| formula | symmetry | case | functional | remark | result | experimental value |
|---|---|---|---|---|---|---|
| ZrPt7 | Fm-3m, cubic | - | HSE06 | - | calculated energy band gap 0.0 eV | - |
| Ga2Se2Te | I41md | -1.5% biaxial strain in the (110) plane | r²SCAN | without LO-TO splitting | maximum zone-center phonon frequency (no LO-TO splitting) 287 cm^-1 | - |
| Cd3Zn2STe4 | Cm, monoclinic | ε_biax = -1.2% in the (010) plane | r²SCAN | - | calculated energy band gap 1.3 eV | - |
| TiMo2Si6 | C222 | - | LDA | - | density of electronic states g(E) within roughly 0.2 eV on either side of the Fermi level 0.371 states/eV per atom | - |
| glaserite-type K3LuV2O8 | - | - | BEEF-vdW | - | calculated lowest direct band-gap energy E_dir 3.418 eV | - |
| Sc2GeS | P63/mmc, hexagonal | - | r²SCAN | - | ΔEf -1.5 eV atom⁻¹ | - |
| Hf2ZrNbN4 | Pmmm | - | r²SCAN | - | ΔEf -1.8 eV atom⁻¹ | - |
| In4S3SeTe2 | R3m | - | HSE06+D3(BJ) | - | calculated energy band gap 0.0 eV | - |
| SrGa4O7 | C2/c, monoclinic | - | PBEsol | - | ΔEf -2.1 eV atom⁻¹ | - |
| Mo6CuAl | Pm-3 | - | PET-MAD-S 1.6 (machine-learned potential) | - | aggregate compressional wave velocity VP 6.134 km/s; polycrystalline shear wave velocity 3.540 km/s; Debye temperature from elastic constants 476.1 K | - |
| Sn3GeS2Se6 | P3m1, trigonal | +1.6% equibiaxial strain in (0001), other strain components zero | HSE06+D3(BJ) | - | calculated energy band gap 0.8 eV | - |
| Cu2MgSiS2Te2 | Fmm2, orthorhombic | - | PBEsol | - | hole effective mass (harmonic mean over directions) 0.433 m0; GH 23.53 GPa; Young's modulus E in the Hill approximation 62.78 GPa; maximum zone-centre vibrational frequency of the computational cell 430.8 cm^-1; Poisson's ratio νH in the Hill approximation 0.334; aggregate compressional wave velocity VP 4.504 km/s | - |
| Zr2InMg | P4/mmm, tetragonal | - | PET-OMAD-S (machine-learned potential) | - | softest optical mode frequency at q = 0 (negative if unstable) 110.8 cm^-1 | - |
| Sr2Sc2O5 | C2/m | - | MACE-MPA-0 (machine-learned potential) | - | ΔEf -3.3 eV atom⁻¹ | - |
| Cs2GeP2 | Ibam, orthorhombic | ε_biax = -2.4% in the (100) plane | HSE06 | - | softest optical mode frequency at q = 0 (negative if unstable) 37.35 cm^-1 | - |
| VRu2Si | Fm-3m, cubic | under 10 GPa pressure | r2SCAN-L | not the ground state | atomic volume 13 Å³/atom | - |
| 9R-ZnS | R3m | - | GW (G0W0 from r2SCAN) | - | calculated energy band gap 3.6 eV | ZnS (phase not stated): band gap 3.68 eV (300 K, direct) |
| KSrMg4 | F-43m, cubic | - | PBEsol | - | resistivity ρ at 300 K 24 micro-ohm cm | - |
| A15 Cr3Si | - | ε_biax = -2.4% in the (001) plane | PBEsol | - | softest optical mode frequency at q = 0 (negative if unstable) 225.2 cm^-1 | - |
| CdPb2As2 | R-3m | - | LDA | - | atomic volume 25 Å³/atom | - |
| CaPd2P2 | P4/mmm | - | PET-OMat-S (machine-learned potential) | without LO-TO splitting | maximum zone-center phonon frequency (no LO-TO splitting) 402 cm^-1 | - |
| Ge6SiC | R3m, rhombohedral | - | HISS | - | density of electronic states g(E) within roughly 0.2 eV on either side of the Fermi level 0.038 states/eV per atom | - |
| BaCaBi2O4I2 | Amm2, orthorhombic | +3% equibiaxial strain in (001), other strain components zero | PBEsol | - | calculated lowest direct band-gap energy E_dir 2.964 eV | - |
| Ag7Sn | Fm-3m, cubic | - | N12 | - | atomic volume 18 Å³/atom | - |
| YSF | Pnma, orthorhombic | ε_biax = -2% in the (001) plane | PBEsol | - | E(ε) − E(0) 5.850 meV/atom; avg. in-plane stress (+ = tension) -2.445 GPa | - |
| NbTi2MoB4 | Amm2, orthorhombic | - | r2SCAN+D3(BJ) | - | atomic volume 10 Å³/atom | - |
| Ca6ZrSe8 | Fm-3m | -1.5% biaxial strain in the (001) plane | r²SCAN | - | calculated energy band gap 2.0 eV | - |
| half-Heusler YNiBi | - | - | HSE06 | - | calculated lowest direct band-gap energy E_dir 1.424 eV | - |
| PdNiP | P-62m, hexagonal | - | rMS-RPBEl | - | calculated energy band gap 0.0 eV | - |
| Cd2Sn2PSb3 | C2, monoclinic | - | PBEsol | - | ΔEf 0.0 eV atom⁻¹ | - |
| CaPb2SnTe4 | P4/mmm, tetragonal | ε_biax = -1.2% in the (001) plane | r²SCAN | - | length of lattice vector a 4.511 Å; c 13.02 Å; crystallographic density Dx 6.790 g/cm³; mean nearest-neighbour distance 3.190 Å; min. Ca–1NN distance 3.190 Å; first-shell Ca bond distance (max.) 3.263 Å | - |
| Nb3ReS8 | R3m, rhombohedral | - | rVV10 | - | ΔEf -1.1 eV atom⁻¹ | - |